| compound | space group | functional | remark | formation energy [eV per atom] |
|---|---|---|---|---|
| tetragonal IrLaSbO | P4/nmm | LDA | doubtful: it includes the strain energy of another functional's geometry | -1.89 |